Calculated properties

Q: What does HSE06 give for monoclinic W2HfTiSi2Ge6 [C2] (remark: doubtful: it includes the strain energy of another functional's geometry)?
A: The formation enthalpy is -0.18 eV atom⁻¹.

Task: estimate the PBEsol result for monoclinic TaMoAs4 [P2/m].
Answer: formation enthalpy -0.40 eV atom⁻¹

Q: What does LDA give for tetragonal Sr2AlBiO6 [I4/m] (remark: doubtful: it includes the strain energy of another functional's geometry)?
A: The formation enthalpy is -2.67 eV atom⁻¹.

Q: What does PBEsol give for tetragonal Ti4Ru2NiPtBi4 [I-4]?
A: The formation enthalpy is -0.36 eV atom⁻¹.